Computed values

K3CePu2S6 (space group C2/m) / r²SCAN+rVV10 / minimum Pu–S interatomic distance: 2.82 Å / minimum Ce–S interatomic distance: 2.86 Å / minimum K–S interatomic distance: 3.17 Å
Ni$_4$Pt (space group Imma, #74) / r²SCAN with spin–orbit coupling / μ$_{orb}$ of Pt (spins ∥ b): 0.111 μB / local orbital moment on Pt for spin quantisation along the a axis: 0.107 μB
FrGdS$_4$ (space group P4/nbm, #125) / r²SCAN+rVV10 / energy above the convex hull: 8 meV per atom / crystal density: 5.38 g cm⁻³ / formation energy with SOC: -1.427 eV per atom
BaS$_6$ (space group Pbca, #61) / HSE06 / computed minimum direct band gap: 1.98 eV / computed band-gap energy (incl. SOC): 1.91 eV
Ca2IrPtGe4 (space group Amm2) / r2SCAN / lightness (L*): 72 / CIE a*: 0.00 / colour coordinate b*: 2 / C*$_{ab}$: 2
Sc$_6$NiRu (space group I4/mmm, #139) / r2SCAN / Sc 3d projected DOS at the Fermi level (states/eV per Sc atom): 0.62 / Ni 3d projected DOS at the Fermi level (states/eV per Ni atom): 0.44 / Ru 4d projected DOS at the Fermi level (states/eV per Ru atom): 0.25
Ti$_2$Pd$_3$Cu (space group P4mm, #99) / r2SCAN / interband ε$_2$ at 3 eV: 23 / interband ε$_2$ at 5 eV: 8.8
Sc$_2$NiPd (space group P4/mmm, #123) / r2SCAN / mean Bader atomic volume of scandium: 10.9 Å^3 / mean Bader atomic volume of nickel: 21.0 Å^3 / mean Bader atomic volume of palladium: 24.1 Å^3
YMg$_5$Ag$_6$ (space group P2/m, #10) / r2SCAN / per-atom electron population of the occupied Y(4d) states: 2.6 / barycentre of the filled part of the Y 4d band referenced to the Fermi energy: -2.07 eV / per-atom electron population of the occupied Ag(4d) states: 9.9 / barycentre of the filled part of the Ag 4d band referenced to the Fermi energy: -5.32 eV
(NH$_4$)$_2$Nd$_2$(CO$_3$)(C$_2$O$_4$)$_3$·2H$_2$O (space group P$\bar{1}$, #2) / r²SCAN+rVV10 / m$_e$* along [01$\bar{1}$]: 5.3 m_0 / conduction-band effective mass at 5° from [011]: 14 m_0
BiCuTe$_2$ (space group P2/m, #10) / r²SCAN+rVV10 / mean atoms-in-molecules (AIM) charge on Bi: 0.80 e / mean atoms-in-molecules (AIM) charge on Cu: 0.23 e / mean atoms-in-molecules (AIM) charge on Te: -0.52 e
MgMnAu$_2$O$_6$ (space group C2/c, #15) / r²SCAN+U / separation of the two highest valence bands in the VBM spin channel: 0.00 eV
Cs$_3$Mo$_2$Cl$_9$ (space group P6$_3$/mmc, #194) / r²SCAN+U+rVV10 shifted to the HSE06 gap / long-wavelength limit of the optical refractive index n$_∞$: 1.86 / electronic part of the relative permittivity (ε$_{el}$): 3.44 / real refractive index (589 nm): 1.90 / long-wavelength birefringence: 0.027 / birefringence at a wavelength of 589 nm: 0.034 / Abbe number: 26
YIr$_3$Al$_2$ (space group P6/mmm, #191) / r2SCAN / real permittivity ε′ at 633 nm: -4.4 / imaginary part of the relative permittivity at 633 nm: 15
YPd$_4$Sn$_6$ (space group I$\bar{4}$2m, #121) / r2SCAN / minimum Pd–Sn interatomic distance: 2.63 Å / minimum Y–Pd interatomic distance: 3.13 Å
Pd$_6$BeSb$_2$ (space group P$\bar{6}$2m, #189) / r2SCAN / Pd 4d projected DOS at the Fermi level (states/eV per Pd atom): 0.17 / Sb 5s projected DOS at the Fermi level (states/eV per Sb atom): 0.070 / Sb 5p projected DOS at the Fermi level (states/eV per Sb atom): 0.32